Computed values

LAK on r²SCAN geometries run on a-InGaZnO4 at a low density of 4.75 g/cm³, O atom (bonded to 3 In; 3.65 Å from the defect) at an O vacancy (charge +2; the missing O was bonded to 3 In; nearest metals In at 2.4 Å, In at 2.6 Å, In at 2.9 Å, Zn at 3.1 Å and In at 4.0 Å) (remark: such values missed their lab check; a learned potential made the glass; the sign means little, as η is near 1) finished: ¹⁷O quadrupolar coupling constant C_Q = -3.90 MHz